Computed values

[transition-state theory on rev-vdW-DF2//r2SCAN+rVV10] bare Ru(0001), reaction TiCl4 → TiCl4* (between the inhibitors) at a full inhibitor layer of butanethiol (bound by BuSH → C4H9S* + ½ H2; 5.7 per nm²), less one molecule per cell,, 1.57 nm² cell, gas at 10 Pa (remark: not checked against measurements; each molecule is taken to wait as the bound ion; from a constrained structure, not a true saddle; the inhibitors move aside, over an unknown barrier; the top may be a constrained point on the way into the layer; with estimated vibrations): log10(k_−1/s⁻¹) for the reverse step at 250 °C = -4.4, log10 γ (γ = reaction probability per collision) at 250 °C = -5.5
[transition-state theory on r2SCAN+rVV10] clean Mo(110), reaction Hf(NMe2)4 → C8H23HfN4* + H* (by C-H scission; Hf(NMe2)4 = tetrakis(dimethylamido)hafnium) at a full inhibitor layer of butanal (bound by butanal → C4H7O* + ½ H2; 5.9 per nm²), A = 1.54 nm², P = 10 Pa (remark: not checked against measurements; a higher saddle may lie on the way; a product has no bond to the surface, and might desorb; with estimated vibrations): log10(k_−1/s⁻¹) for the reverse step at 250 °C = -5.3
[transition-state theory on optB88-vdW//r2SCAN+rVV10] bare W(110), reaction Mo(CO)6 → Mo(CO)5* + CO* at a full inhibitor layer of ethanol (bound by EtOH → C2H5O* + ½ H2; 6.7 per nm²), less one molecule per cell,, 1.48 nm² cell, gas at 10 Pa (remark: not checked against measurements; from a constrained structure, not a true saddle; other bonds change too; the inhibitors move aside, over an unknown barrier; the reference layer relaxed to a lower form; the top may be a constrained point on the way into the layer; with estimated vibrations): log10(k_−1/s⁻¹) for the reverse step at 250 °C = -16.6
[transition-state theory on ωB97M-V//r2SCAN+rVV10] a-Al₂O₃ (7.2 OH/nm²), reaction OH* + BuCCH → C6H9* + H2O (BuCCH = 1-hexyne), A = 1.11 nm², P = 10 Pa (remark: r2SCAN+rVV10 missed its lab check on sticking probabilities; one patch of a glass that a learned potential made; the slab has a lower form): log10(k_−1/s⁻¹) for the reverse step at 250 °C = 10.7, log10 γ (γ = reaction probability per collision) at 250 °C = -13.7
[transition-state theory on rev-vdW-DF2//r2SCAN+rVV10] TiN(100) (clean surface), reaction [C4H9S]* + MoOCl4 → Cl* + [C4H9S]MoOCl3 at a full inhibitor layer of butanethiol (bound by BuSH → C4H9S* + ½ H2; 5.6 per nm²), A = 1.78 nm², P = 10 Pa (remark: not checked against measurements; from a constrained structure, not a true saddle; in the adsorbed product the ligand only bridges to the surface; other bonds change too; the products lie above the transition state; the reference layer relaxed to a lower form; the top may be a constrained point on the way into the layer; with estimated vibrations): log10(k_−1/s⁻¹) for the reverse step at 400 °C = 5.9
[transition-state theory on HSE06-D3(BJ)//r2SCAN+rVV10] amorphous HfO2 with 6.7 OH per nm², reaction O-H* + Hf(OtBu)4 → O-Hf(OtBu)3* + tBuOH (Hf(OtBu)4 = tetrakis(tert-butoxo)hafnium) at a full inhibitor layer of trimethoxy(propyl)silane (bound by Si(nPr)(OMe)3 + H* → SiC5H13O2* + CH4O; 2.5 per nm²), less one molecule per cell,, 1.19 nm² cell, gas at 10 Pa (remark: not checked against measurements; from a constrained structure, not a true saddle; one patch of a glass that a learned potential made; the top may be a constrained point on the way into the layer; with estimated vibrations): log10(k_−1/s⁻¹) for the reverse step at 250 °C = 8.5, log10 γ (γ = reaction probability per collision) at 250 °C = -13.5